Within EAM (force field), the (100) surface of TaPd (P4/nmm) (9.8 Å film) is found to have a surface energy σ of 2.01 J m⁻².